Simulation summary

At the DFT-r2SCAN level, V5Mn4Al2Si (space group P-3m1, no. 164) shows a largest atomic moment of 2.79 μB, a magnetisation of 0.68 T and a size of the spin polarisation at Fermi level of 21 %.
At the r²SCAN+U level, CuFeO3 (space group P63/mmc) (remark: the magnetic order is undecided) shows a largest atomic moment of 3.63 μB and a magnetisation of 0.00 T.
According to DFT-r2SCAN, LaFeGa5Ge (space group P4mm, no. 99) has a largest atomic moment of 2.24 μB, a magnetisation of 0.00 T, a size of the spin polarisation at Fermi level of 0.00 % and a lead of parallel spins over the best other order of -15 meV per magnetic atom.
At the r²SCAN+rVV10 level, CmTeI (space group Pmmn, no. 59) shows a largest atomic moment of 6.82 μB, a magnetisation of 0.00 T and a lead of parallel spins over the best other order of -8 meV per magnetic atom.
According to r²SCAN+U, NaCu3MnTeO6 (space group C2, no. 5) has a largest atomic moment of 4.26 μB, a magnetisation of 0.00 T and a lead of parallel spins over the best other order of -2 meV per magnetic atom.
At the DFT-r2SCAN level, Sc2TcO5 (space group C2/c, no. 15) shows a largest atomic moment of 1.69 μB, a magnetisation of 0.00 T and a lead of parallel spins over the best other order of -22.7 meV per magnetic atom.
According to r²SCAN+rVV10, Cs4CaCr3I12 (space group Im-3) has a largest atomic moment of 3.74 μB, a magnetisation of 0.18 T and a lead of parallel spins over the best other order of 22 meV per magnetic atom.
At the r²SCAN+U level, CoPtGa2O6 (space group Pna2_1, no. 33) shows a largest atomic moment of 2.54 μB, a magnetisation of 0.00 T and a lead of parallel spins over the best other order of -2 meV per magnetic atom.
According to r²SCAN+rVV10, Ni2TiTe3 (space group P21/m) (remark: the magnetic order is undecided) has a largest atomic moment of 0.29 μB and a lead of parallel spins over the best other order of -1.1 meV per magnetic atom.
At the DFT-r2SCAN level, Y2FeNi2 (space group Cmce, no. 64) shows a largest atomic moment of 2.77 μB, a magnetisation of 0.00 T, a size of the spin polarisation at Fermi level of 0.00 % and a lead of parallel spins over the best other order of -107 meV per magnetic atom.
At the DFT-r2SCAN level, MnNb2N3 (space group P6_322, no. 182) shows a largest atomic moment of 3.91 μB, a magnetisation of 0.00 T, a size of the spin polarisation at Fermi level of 43 % and a lead of parallel spins over the best other order of -103 meV per magnetic atom.
According to r²SCAN+U, Mn3ClF5 (space group Cmmm) has a largest atomic moment of 4.30 μB, a magnetisation of 0.00 T and a lead of parallel spins over the best other order of -20 meV per magnetic atom.
According to DFT-HSE06, MnFeF6 (space group C2/c, no. 15) has a largest atomic moment of 4.11 μB, a magnetisation of 0.00 T and a lead of parallel spins over the best other order of -55 meV per magnetic atom.
According to r²SCAN+U, Fe2O(SO4)2·8H2O (space group P-1) has a largest atomic moment of 3.73 μB, a magnetisation of 0.00 T and a lead of parallel spins over the best other order of -184 meV per magnetic atom.
At the DFT-HSE06 level, BaTcO3 (space group P63/mmc) shows a largest atomic moment of 1.54 μB and a magnetisation of 0.00 T.
According to r²SCAN+rVV10, CuMgCrTe3 (space group P-6c2, no. 188) has a largest atomic moment of 3.18 μB, a magnetisation of 0.00 T and a lead of parallel spins over the best other order of -4.8 meV per magnetic atom.